barium hafnium niobium oxide (Ba2HfNbO6) in P4/mmm, under +4.5% shear between [001] and [110] | MACE-MPA-0 (machine-learned potential) | strain energy per atom: 6.338 meV/atom | τ_shear: 3.132 GPa